{"formula": "K₃P(0001) slab", "sg": "P6₃/mmc, #194", "case": "film 14.6 angstroms in thickness", "xc": "DFT (LDA)", "avg. NN distance r_NN [Å]": 3.211, "separation of the film's two opposite outermost atomic planes [Å]": 13.07, "minimum distance between any two atoms [Å]": 3.165}
{"formula": "RhIr₃O₈", "sg": "Cmmm, #65", "case": "neutral Rh(Ir) (site 1 of 2), calculated in a cell of 24 atoms", "xc": "DFT (LDA)", "D(E) averaged from about 0.4 eV below to about 0.4 eV above E_F [states/eV per atom]": 0.474}
{"formula": "HfMoN₂", "sg": "P-6m2, #187", "xc": "DFT-PBE", "unit-cell parameter a [Å]": 2.958, "c-axis lattice parameter [Å]": 5.827, "mass per unit volume [g/cm^3]": 11.37, "avg. NN distance r_NN [Å]": 2.209, "minimum distance between any two atoms [Å]": 2.172}
{"formula": "Na2S", "case": "(111) film, about 11 Å thick", "xc": "PBE+D3(BJ)", "calculated minimum direct band gap [eV]": 2.455}
{"formula": "In₄N₂PAs", "sg": "I-42m, #121", "case": "neutral V(As), 32-atom cell, chemical potentials of the pure elements", "xc": "DFT (r2SCAN)", "formation energy E_f [eV]": 1.63}
{"formula": "CsGeI3", "sg": "R3m", "xc": "DFT-PBEsol", "hole effective mass (harmonic mean over directions) [m₀]": 0.086}
{"formula": "Ga₂AlAs₃(010) slab", "sg": "Imm2, #44", "case": "film 18.1 angstroms in thickness", "xc": "DFT (LDA)", "calculated minimum direct band gap [eV]": 1.174}
{"formula": "PtTe", "sg": "R-3m, #166", "xc": "DFT-PBE", "remark": "doubtful: it includes the strain energy of another functional's geometry", "formation energy per atom [eV per atom]": -0.23}
{"formula": "TiO", "sg": "P-62m", "xc": "DFT (LDA)", "formation energy per atom [eV per atom]": -2.98, "measured": "TiO (phase not stated): formation enthalpy = -518.8 kJ/mol, or -2.689 eV/atom (298 K)"}
{"formula": "SnSiO4", "sg": "Cmmm", "case": "(010) surface, 9.7 Å film", "xc": "HSE06@PBE", "calculated energy band gap [eV]": 3.20}
{"formula": "Ga₂AuBi₃", "sg": "P6/mmm, #191", "xc": "DFT-PBE", "D(E) averaged from about 0.2 eV below to about 0.2 eV above E_F [states/eV per atom]": 0.480}
{"formula": "2H-SiC", "sg": "P63mc", "case": "(11-20) surface, 7.7 Å film, hydrogen-capped", "xc": "DFT-PBEsol", "calculated minimum direct band gap [eV]": 2.889, "measured": "bulk SiC (3C, F-43m): smallest direct gap = 5.8 eV (X5v-X1c critical point transition, assigned with band calculation, reflectivity)"}
{"formula": "Li2CuO2", "sg": "Immm", "case": "(010) surface, 7.4 Å film", "xc": "DFT-PBE", "calculated energy band gap [eV]": 0.00}
{"formula": "ordered Zr₀.₅Hf₀.₅O₂(010) slab", "sg": "P2₁/m, #11", "case": "film 3.4 angstroms in thickness", "xc": "MS2", "valence band maximum below the vacuum level [eV]": 7.37}
{"formula": "orthorhombic perovskite SrZrO₃(100) slab", "sg": "Pnma, #62", "case": "film 8.7 angstroms in thickness", "xc": "DFT-PBEsol", "avg. NN distance r_NN [Å]": 2.112, "separation of the film's two opposite outermost atomic planes [Å]": 7.617, "minimum distance between any two atoms [Å]": 1.924}
{"formula": "ordered In₀.₂₅Al₀.₇₅N(11-20) slab", "sg": "P3m1, #156", "case": "film 6.4 angstroms in thickness", "xc": "DFT (r2SCAN)", "calculated minimum direct band gap [eV]": 1.820}
{"formula": "ThGeSe", "sg": "I4/mmm, #139", "xc": "DFT (r2SCAN)", "unit-cell parameter a [Å]": 4.062, "c-axis lattice parameter [Å]": 17.64}
{"formula": "ordered Ga₀.₅Al₀.₅As", "sg": "Pmn2₁, #31", "xc": "GFN1-xTB (tight binding)", "volume [Å^3/atom]": 22.8}
{"formula": "PtPdGeSi(001) slab", "sg": "P2₁/m, #11", "case": "film 18.2 angstroms in thickness", "xc": "DFT (r2SCAN)", "work function Φ [eV]": 4.63}
{"formula": "Ni₂Au₃Al₃(110) slab", "sg": "P4mm, #99", "case": "film 6.9 angstroms in thickness", "xc": "DFT (r2SCAN)", "work function Φ [eV]": 4.72}
{"formula": "Zn₂Cd₂TeSe₂S", "sg": "P2, #3", "xc": "DFT-PBEsol", "electron band mass [m₀]": 0.08}
{"formula": "YInTe2Cl2", "sg": "Pc", "case": "sheet, 1 layer", "xc": "DFT (LDA)", "remark": "doubtful", "valence band maximum below the vacuum level [eV]": 5.88}
{"formula": "Te₂GeO₆(010) slab", "sg": "P2₁/c, #14", "case": "film 10.3 angstroms in thickness", "xc": "DFT-PBEsol", "specific surface energy [J/m2]": 0.79}
{"formula": "Ge₂PbSiN₄O₂", "sg": "P1, #1", "xc": "DFT-PBEsol", "remark": "doubtful", "formation energy per atom [eV per atom]": -0.57}